Simulation summary

SnGeSSe3 (Pm), sheet, 2 layers; r2SCAN+D3(BJ); average distance from each atom to its closest neighbor: 2.541 Å; out-of-plane distance between the outermost atoms: 9.233 Å; average interlayer distance d: 6.099 Å
(11-20) trigonal GaInAsSb surface (#156), 6.6 Å thick layer; PBE; average distance from each atom to its closest neighbor: 2.573 Å; film thickness (nucleus to nucleus): 4.904 Å; shortest interatomic contact: 2.443 Å
monoclinic diantimony trisulfide (#12), atomically thin sheet, 2-layer stack; PBE+D3(BJ); average distance from each atom to its closest neighbor: 2.508 Å; out-of-plane distance between the outermost atoms: 15.63 Å; average interlayer distance d: 9.012 Å
(010) orthorhombic nickel monogermanide surface (#62), 5.1 Å thick layer; LDA; average distance from each atom to its closest neighbor: 2.283 Å; film thickness (nucleus to nucleus): 3.296 Å; shortest interatomic contact: 2.280 Å
rutile GeO2 (P42/mnm), (100) surface, 11.1 Å film; PBEsol; average distance from each atom to its closest neighbor: 1.860 Å; film thickness (nucleus to nucleus): 10.81 Å; shortest interatomic contact: 1.823 Å
(11-20) rhombohedral HfNbCN surface (#160), 9.6 Å thick layer; PBE; average distance from each atom to its closest neighbor: 2.150 Å; film thickness (nucleus to nucleus): 8.007 Å; shortest interatomic contact: 2.081 Å
(11-20) rhombohedral GaBNP surface (#160), 6.4 Å thick layer; PBE; average distance from each atom to its closest neighbor: 1.712 Å; film thickness (nucleus to nucleus): 5.268 Å; shortest interatomic contact: 1.422 Å
B20 RhGe (P213), (001) surface, 12.1 Å film; PBEsol; average distance from each atom to its closest neighbor: 2.482 Å; film thickness (nucleus to nucleus): 10.36 Å; shortest interatomic contact: 2.454 Å
tetragonal hafnium tungsten oxide (HfWO<sub>4</sub>) (#123), (101) surface, 5.7 Å thick layer; PBEsol; average distance from each atom to its closest neighbor: 2.077 Å; film thickness (nucleus to nucleus): 4.334 Å; shortest interatomic contact: 2.008 Å
ThPb (R-3m), (11-20) surface, 8.7 Å film; r²SCAN; average distance from each atom to its closest neighbor: 3.348 Å; film thickness (nucleus to nucleus): 6.928 Å; shortest interatomic contact: 3.265 Å
CdI2-type MgBr2 (P-3m1), sheet, 2 layers; PBE+D3(BJ); average distance from each atom to its closest neighbor: 2.674 Å; out-of-plane distance between the outermost atoms: 9.333 Å; average interlayer distance d: 6.300 Å
(11-20) rhombohedral Ru-Mo compound RuMo surface (#166), 8.3 Å thick layer; PBE; average distance from each atom to its closest neighbor: 2.594 Å; film thickness (nucleus to nucleus): 6.592 Å; shortest interatomic contact: 2.568 Å
(010) monoclinic Ru-Pt-Ni compound Ru<sub>2</sub>PtNi surface (#8), 6.6 Å thick layer; PBEsol; average distance from each atom to its closest neighbor: 2.506 Å; film thickness (nucleus to nucleus): 5.226 Å; shortest interatomic contact: 2.434 Å
InAl2PAs2 (Cm), (010) surface, 4.1 Å film; PBEsol; average distance from each atom to its closest neighbor: 2.380 Å; film thickness (nucleus to nucleus): 2.671 Å; shortest interatomic contact: 2.296 Å
(001) monoclinic SnZnSi<sub>2</sub>O<sub>6</sub> surface (#15), 7.7 Å thick layer; r²SCAN; average distance from each atom to its closest neighbor: 1.692 Å; film thickness (nucleus to nucleus): 6.941 Å; shortest interatomic contact: 1.590 Å
rhombohedral copper(I) gallium oxide (#160), atomically thin sheet, 2-layer stack; rev-vdW-DF2; average distance from each atom to its closest neighbor: 1.901 Å; out-of-plane distance between the outermost atoms: 20.16 Å; average interlayer distance d: 11.36 Å